DFT results

- bare In0.5Ga0.5As(110), surface Ga atom (bonded to 3 As, and to Cl of the adsorbate; 0.4 Å below the adsorbate-free surface's top heavy atom) beside reacted SiH2Cl2 (split into ClH2Si (on As) and Cl (on Ga)), coverage 0.69 per nm²: r2SCAN+rVV10 (remark: the alloy is an ordered stand-in; other products may be lower) distance from Ga to its nearest bonded As neighbour 2.43 Å, length of the longest gallium–arsenic bond 2.58 Å, bond length between surface Ga and adsorbate Cl 2.20 Å
- bare GaAs(110), surface Ga atom (bonded to 3 As, and to F of the adsorbate; 0.2 Å below the adsorbate-free surface's top heavy atom) beside reacted F2 (split into F (on As) and F (on Ga)), coverage 0.74 per nm²: r2SCAN+rVV10 (remark: other products may be lower) distance from Ga to its nearest bonded As neighbour 2.42 Å, length of the longest gallium–arsenic bond 2.56 Å, bond length between surface Ga and adsorbate F 1.77 Å